## In2Se5 (space group C2/m)
r2SCAN+D3(BJ) results
cell length a: 12.70 Å
b lattice parameter: 3.936 Å
cell length c: 9.216 Å
mass per unit volume: 5.418 g/cm³
average nearest-neighbor distance: 2.581 Å
β angle of the conventional unit cell: 123.8 °

## CdCN2 (space group R-3m), (10-10)-oriented surface, 5.1 Å thick layer
DFT-r2SCAN results
average nearest-neighbor distance: 1.449 Å
film thickness measured between the outermost atomic centers: 4.032 Å
minimum nearest-neighbour distance: 1.179 Å

## HgIn4P4S (space group R3m)
DFT (LDA) results
computed highest occupied to lowest unoccupied eigenvalue gap: 0.151 eV

## Pt3Ge2Si2 (space group P-1), Sb substituting for Ge, 1 in 10
DFT-HSE06 results
electronic DOS in a window of about ±0.4 eV centered on the Fermi energy: 0.237 states/eV per atom

## ZrTi2SiO8 (space group Cmmm)
DFT-HSE06 results
volume: 10.2 Å^3/atom

## GeS (space group P3m1)
r2SCAN-L results
computed bandgap energy: 0.74 eV
expt.: GeS (Pnma): band gap = 1.65 eV

## orthorhombic Mo2C
r2SCAN+SOC results
remark: doubtful: it includes the strain energy of another functional's geometry
ΔEf: -0.17 eV/atom
expt.: formation enthalpy = -52.3 kJ/mol (orthorhombic, 298 K)

## CoCr2Te4 (space group C2/m), (110) surface, 11.2 Å film
HSE12 results
net spin moment: 1.04 μB/atom

## KSnFI2 (space group P21/m), freestanding sheet, 1 monolayer
HISS results
VBM depth below vacuum: 6.24 eV

## SrHg2InSb (space group C2/m)
PET-OMAD-S (machine-learned potential) results
Hill-averaged shear modulus GH: 16.17 GPa
E_VRH: 43.05 GPa
highest Γ-point phonon frequency of the simulation cell: 146.2 cm-1
Poisson's ratio (Voigt–Reuss–Hill average): 0.331
polycrystalline P-wave velocity: 2.691 km/s
aggregate shear-wave velocity VS: 1.351 km/s

## Fe3Al (space group I4/mmm), (100)-oriented surface, 4.0 Å thick layer
DFT-PBEsol results
net spin moment: 1.67 μB/atom

## U2Ni2Sn (space group P4/mbm), (100)-oriented surface, 13.3 Å thick layer
DFT-PBEsol results
net spin moment: 0.37 μB/atom

## Sc3Se2S2 (space group C2/m)
rev-vdW-DF2 results
electronic DOS in a window of about ±0.2 eV centered on the Fermi energy: 0.308 states/eV per atom

## La4YAu5 (space group P4/mmm), (101) surface, 14.4 Å film
DFT-r2SCAN results
average nearest-neighbor distance: 3.077 Å
film thickness measured between the outermost atomic centers: 13.61 Å
minimum nearest-neighbour distance: 2.970 Å

## Sc4PtAu3 (space group Pmmm), neutral platinum monovacancy, 32-atom host supercell
SOGGA results
electronic DOS in a window of about ±0.4 eV centered on the Fermi energy: 0.799 states/eV per atom

## Ge5S2Se2Te (space group R3m), neutral S vacancy (site 1 of 2), 40-atom cell
DFT-HSE06 results
computed width of the largest electronic gap close to EF: 0.206 eV
computed highest occupied to lowest unoccupied eigenvalue gap: 0.167 eV

## HfSn2SiO8 (space group Immm), neutral Li interstitial, 24-atom cell, from the pure elements
SevenNet-0 (machine-learned potential) results
defect formation enthalpy ΔHf: 2.55 eV

## Ta2MoN3 (space group P-6m2), neutral molybdenum monovacancy, 24-atom cell, μi = μi(pure element)
DFT-r2SCAN results
defect formation enthalpy ΔHf: 0.64 eV

## CaTlI3 (space group P21/m), freestanding sheet, 1 monolayer
rVV10 results
computed Eg^dir: 3.101 eV

## VSnS2Se2 (space group Pm), freestanding sheet, layer count 2
DFT-r2SCAN results
electronic DOS in a window of about ±0.2 eV centered on the Fermi energy: 0.330 states/eV per atom
highest spin moment of any atom: 1.313 μB

## V4O3F5 (space group Imm2), titanium replacing vanadium (next to 3 F and 3 O), 1/12 substitution
DFT-PBEsol results
net μ_spin per cell: 26 μB
highest spin moment of any atom: 1.976 μB

## K4CdBr6 (space group R-3c), neutral bromine monovacancy, 44-atom host supercell
DSH results
computed width of the largest electronic gap close to EF: 3.165 eV
computed highest occupied to lowest unoccupied eigenvalue gap: 2.597 eV
net μ_spin per cell: 1 μB
highest spin moment of any atom: 0.276 μB

## Zr2NbSe6 (space group C2/m), sheet, 2 layers
r2SCAN+SOC results
computed bandgap energy: 0.00 eV

## CaLaSe2 (space group I41/amd)
DFT-r2SCAN results
electronic DOS in a window of about ±0.2 eV centered on the Fermi energy: 0.402 states/eV per atom